Calculated properties

| Formula | Symmetry | System | Method | Result |
|---|---|---|---|---|
| trigonal Al2NP | #156 | (0001) in-plane biaxial strain of +1% | PET-OMAD-S (machine-learned potential) | energy relative to the unstrained cell 1.760 meV/atom; mean in-plane stress, positive in tension 1.849 GPa |
| Hf3TiCN3 | Pmmm | - | PBEsol | bulk modulus 279 GPa |